magnesium orthovanadate (Mg₃V₂O₈) (Cmce), Co_V defect, 1-in-4 replacement by AM05+U => calculated gap between filled and empty levels 1.135 eV
Sn₆SiGe₇ (R3m) by SG4 => calculated gap between filled and empty levels 0.000 eV
In₆P₂AsSb₃ (Pm) by DFT (LDA) => calculated gap between filled and empty levels 0.000 eV
InSbSe₃, neutral Vac_Se defect (next to 1 In and 2 Sb) in a sheet, 20 atoms per supercell by DFT-HSE06 => calculated gap between filled and empty levels 0.420 eV